First-principles data

formula & space group & case & theory & remark & result & experiment \\
\hline
Ni3Sb4 & C2/m & - & PBEsol & - & V/N 18.2 A^3/atom & - \\
Ba$_2$Li$_2$CS & P$\bar{6}$m2, hexagonal & - & PBE0@PBE & - & calculated smallest direct gap 1.923 eV & - \\
GeCrTe3 & - & Al substituting for Cr in a sheet, 1 in 6 & PBEsol & doubtful & CBM depth below vacuum 4.60 eV & - \\
MgCd2ZnS4 & P3m1 & neutral Zn vacancy, under +0.5% of biaxial strain in the (0001) plane, 32-atom cell, from the pure elements & SevenNet-0 (machine-learned potential) & - & ΔE$_f$ 3.54 eV & - \\
lithium niobite (LiNbO$_2$) & - & substitutional nitrogen on the oxygen site, site fraction 1/16 & r2SCAN & - & lattice parameter along the a axis 2.917 Å; unit-cell edge length c 10.38 Å; ⟨d$_{NN}$⟩ (dopant site, 6-fold coordination) 2.097 Å; atomic volume change ΔΩ/Ω$_0$ 0.744 % & - \\
HfSSe & P3m1, trigonal & - & PBE0@PBE & - & calculated band-gap energy 2.01 eV & - \\
1T-TaSe2 & P-3m1 & under -2.25% of biaxial strain in the (0001) plane & r2SCAN+rVV10 & - & DOS near E$_F$ (about ±0.4 eV) 0.426 states/eV per atom & - \\
intermetallic AuGa(010) surface & Pnma, orthorhombic & 7.5-Å-thick slab & PBE & - & surface energy σ 0.75 J/m2 & - \\
monoclinic Ga$_2$O$_3$ & - & - & HSE06@PBE & - & calculated band-gap energy 4.02 eV & band gap = 4.8 eV (approximate) \\
intermetallic InSn & C2/m, monoclinic & - & PET-OMat-S (machine-learned potential) & - & V/N 27.9 A^3/atom & - \\
CaCdZn2O4 & Amm2 & - & BLYP+D3 & - & electron effective mass 0.22 mₑ & - \\
Mg$_3$P$_2$ (magnesium phosphide) & Pn$\bar{3}$m, cubic & (111) slab, 3.5-Å-thick slab & PET-MAD-S 1.6 (machine-learned potential) & - & surface energy σ 0.55 J/m2 & - \\
MgZnO2 & Cm & (010) surface, 5.0 Å film & PBE & - & calculated band-gap energy 2.10 eV & Mg0.5Zn0.5O (alloy): band gap = 4.5 eV (film) \\
Hf$_2$TiNbN$_4$ (hafnium titanium niobium nitride) & Pmmm, orthorhombic & neutral antisite niobium on the titanium sublattice, supercell of 32 atoms & PBEsol & - & DOS near E$_F$ (about ±0.4 eV) 0.397 states/eV per atom & - \\
InGaAlPAs$_2$ & Cc, monoclinic & - & r2SCAN & - & calculated band-gap energy 1.48 eV & - \\
Co & Fm-3m & (001) surface, 10.4 Å film & EAM (force field) & - & surface energy σ 2.45 J/m2 & Co (Fm-3m): mean surface energy = 2.282 J/m² (high temperature, near melting point) \\